Computed values

DFT-HSE06 run on Dion–Jacobson layered perovskite CsLaNb₂O₇ finished: theoretical smallest direct gap = 3.35 eV
r2SCANh run on Sr₂ScNbO₆ (Fm3̄m) finished: theoretical smallest direct gap = 4.13 eV, mass density = 5.16 g/cm³, energy relative to the most stable decomposition products = 20 meV per atom
DFT-HSE06 run on In₂Te₃ (R3m) finished: theoretical smallest direct gap = 1.26 eV; vs expt.: In2Te3 (F-43m): smallest direct gap 1.14 eV (298 K)
DFT-r2SCAN run on OsBeSi (Fdd2) finished: theoretical smallest direct gap = 1.27 eV
DFT-r2SCAN run on LuSb₃F₁₂ (Cm) finished: theoretical smallest direct gap = 5.45 eV
DFT-HSE06 run on Si₅O₇(BO₃)₂ (P6̄) finished: theoretical smallest direct gap = 7.84 eV
DFT-HSE06 run on Al₂Te₅ (I4/m) finished: theoretical smallest direct gap = 2.01 eV, theoretical E_gap with SO coupling = 1.59 eV
DFT-HSE06 run on ordered LiI₀.₅Br₀.₅ (Pmc2₁) finished: theoretical smallest direct gap = 5.48 eV